First-principles data

We ran transition-state theory on optB88-vdW//r²SCAN+rVV10 on the reaction SiH3(NiPr2) → SiH2(NiPr2)* + H* (SiH3(NiPr2) = (diisopropylamino)silane) at a full inhibitor layer of aniline (bound by aniline → C6H6N* + ½ H2; 1.9 per nm²), less one molecule per cell, on clean Ru(0001) surface (cell footprint 1.57 nm², gas pressure set to 10 Pa) (remark: not checked against measurements; an upper limit; with estimated vibrations) and found that its log10 of the reaction probability per collision (250 °C) is 0.0. When vapor-phase NH$_3$ addition to MoO$_2$Cl$_2$ producing Mo(NH$_2$O)(OH)Cl$_2$ is calculated with transition-state theory with Eckart tunneling on ωB97M-V//ωB97X-D3(BJ) (remark: not checked against measurements; spin-contaminated; part of the path wasn't followed, so the barrier may be higher; needs a change of spin, so may be far slower; may be far slower at low pressure), the log10 of the reaction probability per collision (100 °C, singlet path, high-pressure limit) is -45.5, the log10 of the reaction probability per collision (200 °C, singlet path, high-pressure limit) is -36.9, the log10 of the reaction probability per collision (300 °C, singlet path, high-pressure limit) is -31.3 and the log10 of the reaction probability per collision (400 °C, singlet path, high-pressure limit) is -27.3. We ran transition-state theory on r²SCAN+rVV10 on the reaction MoOCl4 → MoOCl3* + Cl* at a full inhibitor layer of ethanol (bound by EtOH → C2H5O* + ½ H2; 5.9 per nm²) on clean Mo(110) surface (cell footprint 1.54 nm², gas pressure set to 10 Pa) (remark: not checked against measurements; an upper limit; the inhibitors move aside, over an unknown barrier; with estimated vibrations) and found that its log10 of the reaction probability per collision (400 °C) is 0.0. When the gas-phase silylation Pt(CH3)2(cod) + Si2H6 → Pt(SiH3)(CH3)(cod) + SiH3CH3 (cod: 1,5-cyclooctadiene) is calculated with transition-state theory with Eckart tunneling on ωB97M-V//ωB97X-D3(BJ) (remark: not checked against measurements), the log10 of the reaction probability per collision (100 °C, high-pressure limit) is -16.4, the log10 of the reaction probability per collision (200 °C, high-pressure limit) is -14.3, the log10 of the reaction probability per collision (300 °C, high-pressure limit) is -12.9 and the log10 of the reaction probability per collision (400 °C, high-pressure limit) is -11.9. We ran transition-state theory on r²SCAN+rVV10 on the reaction Hf(NMe2)4 → C8H23HfN4* + H* (by C-H scission, on the surface's metal atoms; Hf(NMe2)4 = tetrakis(dimethylamido)hafnium) at a full inhibitor layer of 3-hexyne (bound by hexyne → C6H9* + ½ H2; 2.8 per nm²) on bare TiN(100) slab (cell footprint 1.78 nm², gas pressure set to 10 Pa) (remark: not checked against measurements; from a constrained structure, not a true saddle; with estimated vibrations) and found that its log10 of the reaction probability per collision (250 °C) is -20.9. When IrCl3 + HCl → IrHCl4 (gas phase, oxidative addition) is calculated with transition-state theory with Eckart tunneling on ωB97M-V//ωB97X-D3(BJ) (remark: this method missed its lab check on rates; may be far slower at low pressure; strong spin-orbit coupling is left out), the log10 of the reaction probability per collision (100 °C, high-pressure limit) is -6.6, the log10 of the reaction probability per collision (200 °C, high-pressure limit) is -6.1, the log10 of the reaction probability per collision (300 °C, high-pressure limit) is -5.7 and the log10 of the reaction probability per collision (400 °C, high-pressure limit) is -5.4. When the gas-phase reaction MoO2Cl2 + C6H5OH → MoO2(OC6H5)Cl + HCl (second reactant: a molecular model of a phenolic hydroxyl; surface modeled: an oxidised carbon mask, or a resist) is calculated with transition-state theory with Eckart tunneling on ωB97M-V//ωB97X-D3(BJ) (remark: not checked against measurements), the log10 of the reaction probability per collision (100 °C, high-pressure limit) is -11.6, the log10 of the reaction probability per collision (200 °C, high-pressure limit) is -10.5, the log10 of the reaction probability per collision (300 °C, high-pressure limit) is -9.7 and the log10 of the reaction probability per collision (400 °C, high-pressure limit) is -9.2. We ran transition-state theory with Eckart tunneling on ωB97M-V//ωB97X-D3(BJ) on the gas-phase ligand exchange MoBr4 + AlH3 → MoHBr3 + AlH2Br (remark: not checked against measurements; in ωB97M-V at 300 °C it's limited by collisions, so only an upper bound; part of the path wasn't followed, so the barrier may be higher; overstated, as the saddle lies below the reactants) and found that its log10 of the reaction probability per collision (100 °C, high-pressure limit) is 0.0, its log10 of the reaction probability per collision (200 °C, high-pressure limit) is 0.0, its log10 of the reaction probability per collision (300 °C, high-pressure limit) is 0.0 and its log10 of the reaction probability per collision (400 °C, high-pressure limit) is -0.1. We ran transition-state theory with Eckart tunneling on ωB97M-V//ωB97X-D3(BJ) (ωB97X-V for some structures) on the gas-phase reaction Ru(C6H6) + Si(NH2)4 → RuH(NHSi(NH2)3)(C6H6) (second reactant: a molecular model of an amino group; surface modeled: silicon nitride) (remark: not checked against measurements; in ωB97M-V at 300 °C it's limited by collisions, so only an upper bound; another of the model's groups binds in the highest saddle, which may lie too low; needs a change of spin, so may be far slower; overstated, as the saddle lies below the reactants) and found that its log10 of the reaction probability per collision (100 °C, singlet path, high-pressure limit) is 0.0, its log10 of the reaction probability per collision (200 °C, singlet path, high-pressure limit) is 0.0, its log10 of the reaction probability per collision (300 °C, singlet path, high-pressure limit) is -0.1 and its log10 of the reaction probability per collision (400 °C, singlet path, high-pressure limit) is -0.5. When the protonolysis reaction MoCl$_5$(g) + N$_2$H$_4$(g) → Mo(NH$_2$NH)Cl$_4$(g) + HCl(g) is calculated with transition-state theory with Eckart tunneling on ωB97M-V//ωB97X-D3(BJ) (remark: this method missed its lab check on rates; overstated, as the saddle lies below the reactants), the log10 of the reaction probability per collision (100 °C, high-pressure limit) is -1.6, the log10 of the reaction probability per collision (200 °C, high-pressure limit) is -2.5, the log10 of the reaction probability per collision (300 °C, high-pressure limit) is -3.0 and the log10 of the reaction probability per collision (400 °C, high-pressure limit) is -3.4. When the gas-phase protolysis TiF4 + HI → TiF3I + HF is calculated with transition-state theory with Eckart tunneling on ωB97M-V//ωB97X-D3(BJ) (remark: this method missed its lab check on rates), the log10 of the reaction probability per collision (100 °C, high-pressure limit) is -13.1, the log10 of the reaction probability per collision (200 °C, high-pressure limit) is -11.0, the log10 of the reaction probability per collision (300 °C, high-pressure limit) is -9.7 and the log10 of the reaction probability per collision (400 °C, high-pressure limit) is -8.7. We ran transition-state theory with Eckart tunneling on ωB97M-V//ωB97X-D3(BJ) on the gas-phase protolysis Cu(acac)2 + HCl → Cu(acac)Cl + Hacac (Hacac: acetylacetone (enol), acac: acetylacetonate) (remark: this method missed its lab check on rates) and found that its log10 of the reaction probability per collision (100 °C, high-pressure limit) is -7.0, its log10 of the reaction probability per collision (200 °C, high-pressure limit) is -6.3, its log10 of the reaction probability per collision (300 °C, high-pressure limit) is -5.8 and its log10 of the reaction probability per collision (400 °C, high-pressure limit) is -5.5. When the gas-phase reaction CH3CH2SH + SiF(OSiH3)3 → HF + Si(OSiH3)3(SCH2CH3) (second reactant: a molecular model of a fluoride; surface modeled: silica) is calculated with transition-state theory with Eckart tunneling on ωB97M-V//ωB97X-D3(BJ) (remark: not checked against measurements), the log10 of the reaction probability per collision (100 °C, high-pressure limit) is -29.3, the log10 of the reaction probability per collision (200 °C, high-pressure limit) is -24.7, the log10 of the reaction probability per collision (300 °C, high-pressure limit) is -21.6 and the log10 of the reaction probability per collision (400 °C, high-pressure limit) is -19.4. When vapor-phase SiH$_4$ addition to MoOCl$_3$ producing Mo(SiH$_3$)(OH)Cl$_3$ is calculated with transition-state theory with Eckart tunneling on ωB97M-V//ωB97X-D3(BJ) (remark: not checked against measurements; may be far slower at low pressure), the log10 of the reaction probability per collision (100 °C, high-pressure limit) is -25.5, the log10 of the reaction probability per collision (200 °C, high-pressure limit) is -21.3, the log10 of the reaction probability per collision (300 °C, high-pressure limit) is -18.4 and the log10 of the reaction probability per collision (400 °C, high-pressure limit) is -16.3. When the reaction OH* + aniline → NHPh* + H2O on amorphous MoO$_3$ with 4.1 × 10¹⁴ OH/cm² (model of Mo native oxide) (cell footprint 1.46 nm², gas pressure set to 10 Pa) is calculated with transition-state theory on HSE06-D3(BJ)//r²SCAN+rVV10 (remark: r2SCAN+rVV10 missed its lab check on sticking probabilities; an upper limit; one patch of a glass that a learned potential made; with estimated vibrations), the log10 of the reaction probability per collision (250 °C) is -8.9. When the reaction O-H* + MoOCl4 → O-MoOCl3* + HCl on hydroxylated monoclinic ZrO$_2$(-111) with 4.5 bridging OH nm⁻² (cell footprint 1.33 nm², gas pressure set to 10 Pa) is calculated with transition-state theory on optB88-vdW//r²SCAN+rVV10 (remark: r2SCAN+rVV10 missed its lab check on sticking probabilities; a lower path may exist), the log10 of the reaction probability per collision (250 °C) is 0.0. When the gas-phase oxidative addition Mo(CO)5 + Si2H6 → Mo(SiH3)2(CO)5 is calculated with transition-state theory with Eckart tunneling on ωB97M-V//ωB97X-D3(BJ) (ωB97X-V for some structures) (remark: this method missed its lab check on rates; overstated, as the saddle lies below the reactants; may be far slower at low pressure), the log10 of the reaction probability per collision (100 °C, high-pressure limit) is -2.9, the log10 of the reaction probability per collision (200 °C, high-pressure limit) is -3.3, the log10 of the reaction probability per collision (300 °C, high-pressure limit) is -3.6 and the log10 of the reaction probability per collision (400 °C, high-pressure limit) is -3.7. When the gas-phase abstraction Ir(acac)(CO)2 + CH3 → Ir(CH3C(O)CHC(CH2)O)(CO)2 + CH4 (acac: acetylacetonate) is calculated with transition-state theory with Eckart tunneling on ωB97M-V//ωB97X-D3(BJ) (remark: not checked against measurements), the log10 of the reaction probability per collision (100 °C, high-pressure limit) is -8.6, the log10 of the reaction probability per collision (200 °C, high-pressure limit) is -7.8, the log10 of the reaction probability per collision (300 °C, high-pressure limit) is -7.1 and the log10 of the reaction probability per collision (400 °C, high-pressure limit) is -6.6. When the gas-phase reaction Hf(CH3O)(MeCp)2(CH3) + HOSiH2OSiH2OH → Hf(OSiH2OSiH2OH)(CH3O)(MeCp)2 + CH4 (second reactant: a molecular model of a pair of neighbouring silanols; surface modeled: silica) is calculated with transition-state theory with Eckart tunneling on ωB97M-V//ωB97X-D3(BJ) (remark: not checked against measurements; a proton relay through the neighboring OH wasn't searched, and can be far lower), the log10 of the reaction probability per collision (100 °C, high-pressure limit) is -9.8, the log10 of the reaction probability per collision (200 °C, high-pressure limit) is -9.7, the log10 of the reaction probability per collision (300 °C, high-pressure limit) is -9.5 and the log10 of the reaction probability per collision (400 °C, high-pressure limit) is -9.4. We ran transition-state theory on ωB97M-V//r²SCAN+rVV10 on the reaction [C2H3O2]* + Mo(C6H6)2 → [C2H3O2]Mo(C6H6)* + C6H6 at a full inhibitor layer of acetic acid (bound by AcOH + NH2* → C2H3O2* + NH3; 4.3 per nm²), less one molecule per cell, on non-crystalline Si$_3$N$_4$ with 4.3 surface NH$_2$ and 4.3 surface NH per square nanometer (cell footprint 1.16 nm², gas pressure set to 10 Pa) (remark: not checked against measurements; a structure isn't fully relaxed; from a constrained structure, not a true saddle; its edge-sharing tetrahedra may be unusually reactive; one patch of a glass that a learned potential made; the slab has a lower form; the true top may be higher; with estimated vibrations) and found that its log10 of the reaction probability per collision (250 °C) is -3.4. When the protonolysis reaction TiF$_4$(g) + N$_2$H$_4$(g) → Ti(NH$_2$NH)F$_3$(g) + HF(g) is calculated with transition-state theory with Eckart tunneling on ωB97M-V//ωB97X-D3(BJ) (remark: this method missed its lab check on rates), the log10 of the reaction probability per collision (100 °C, high-pressure limit) is -9.8, the log10 of the reaction probability per collision (200 °C, high-pressure limit) is -8.7, the log10 of the reaction probability per collision (300 °C, high-pressure limit) is -8.0 and the log10 of the reaction probability per collision (400 °C, high-pressure limit) is -7.4. When the gas-phase protolysis Ti(N(CH3)2)4 + N2H4 → Ti(N(CH3)2)3(NH2NH) + HN(CH3)2 is calculated with transition-state theory with Eckart tunneling on ωB97M-V//ωB97X-D3(BJ) (remark: this method missed its lab check on rates), the log10 of the reaction probability per collision (100 °C, high-pressure limit) is -11.5, the log10 of the reaction probability per collision (200 °C, high-pressure limit) is -10.5, the log10 of the reaction probability per collision (300 °C, high-pressure limit) is -9.7 and the log10 of the reaction probability per collision (400 °C, high-pressure limit) is -9.2. We ran transition-state theory on r²SCAN+rVV10 on the reaction Si(nPr)(OMe)3 → C6H15O3Si* + H* (by C-H scission; Si(nPr)(OMe)3 = trimethoxy(propyl)silane) on clean W(110) surface (cell footprint 1.13 nm², gas pressure set to 10 Pa) (remark: this method missed its lab check on sticking probabilities; with estimated vibrations) and found that its log10 of the reaction probability per collision (250 °C) is 0.0. We ran transition-state theory on HSE06-D3(BJ)//r²SCAN+rVV10 on the reaction Mo(C6H6)2 → Mo(C6H6)* + C6H6 on Cu$_2$O(100) with bridging OH at an areal density of 5.6/nm², standing in for copper's native oxide (cell footprint 1.43 nm², gas pressure set to 10 Pa) (remark: r2SCAN+rVV10 missed its lab check on sticking probabilities; a higher saddle may lie on the way; a lower path may exist; a structure isn't fully relaxed; an unconfirmed saddle; its electronic state is in doubt; with estimated vibrations) and found that its log10 of the reaction probability per collision (250 °C) is -11.1.